DFT results

Formula  Space group  Functional  Formation energy per atom [eV per atom]
LiSbTeO6  P312  r²SCAN+rVV10  -1.52
rhodium diarsenide  Pa3̄  PBEsol  -0.39